Computed values

At the r2SCAN level, Mg₃IrO₆ [R3̄] (remark: with spin-orbit coupling) shows a decomposition energy (negative if stable) of 32 meV/atom. According to r2SCAN, BiMoO₄ [Cmcm] has a κ-weighted median phonon MFP (r2SCAN, BTE, 300 K) of 6.3 nm, a r2SCAN BTE 4ph share of heat-carrying phonon scattering at T = 300 K of 16.7 % and a κL(isotopically pure)/κL(natural) − 1 (r2SCAN, 300 K) of 0.53 %. According to G0W0@r2SCAN, MgAl₂Si₂ [P3̄m1] has a hot-electron lifetime at 2 eV (G0W0) of 10.6 fs, an inelastic mean free path (IMFP) of 2 eV electrons from G₀W₀ of 9.5 nm, an inelastic mean free path (IMFP) of 5 eV electrons from G₀W₀ of 2.76 nm, a τh at 2 eV (G₀W₀) of 8.5 fs and a hole IMFP at 2 eV (G0W0) of 6.7 nm. According to r2SCAN+rVV10, Tm10In3Sb3 [P-62m] (remark: 4f moments left out; the magnetic order is undecided) has a maximum atomic magnetic moment μ_max of 0.07 μ_B, a magnetization of 0.03 T, a Fermi-level spin polarization magnitude of 19 % and a ferromagnetic stabilization energy relative to the lowest competing magnetic order of 2 meV per magnetic atom. According to r2SCAN, from the optical spectrum, Zr₆CoGa₂ [P6̄2m] has a plasma frequency ωp of the free electrons of 3.66 eV. At the r2SCAN level, Mg₂NiZn₃ [R3̄m] shows a shear modulus of elasticity of 62 GPa and a Young's modulus E of 152 GPa. According to r2SCAN, the (012) Ni₇Zn₂Ga₃ surface [Fmmm] (spin polarisation off) has a surface energy σ of 1.76 J m-2. At the r2SCAN level, BaSe₂S [P4̄2₁m] shows a bulk modulus K of 33 GPa. According to r2SCAN, Cu₃SeBr₂ [Imm2] has a shear modulus of elasticity of 15 GPa and a Young's modulus E of 40 GPa. According to r2SCAN, with HSE06's ε∞, Gd₃FeO₆ [Cmc2₁] has a maximum electromechanical coupling coefficient k_t² of 0.2 %, a maximum piezoelectric voltage constant g33 of 14.6 mV m/N, a maximum energy harvesting figure of merit e31,f²/ε of 0.6 GPa and a maximum thickness-shear mode (TSM) coupling k² of 0.7 %. According to r2SCAN, SiTe [R3m] (carriers: holes, per-atom: 0.1) has a superconducting Tc at 0.1 holes/atom (r2SCAN) of 1.4 K, a r2SCAN-based critical temperature for superconductivity in anisotropic theory under p-type doping of 0.1 holes per atom of 1.5 K, a λ (r2SCAN, 0.1 holes/atom) of 0.48 and a r2SCAN ωln for hole doping of 0.1 per atom of 12.9 meV. According to DD-r2SCANH with spin-orbit coupling, Cs2Zn3S4 [Ibam] has an excess of the smallest direct bandgap over the fundamental bandgap at the DD-r2SCANH level of 0.00 eV.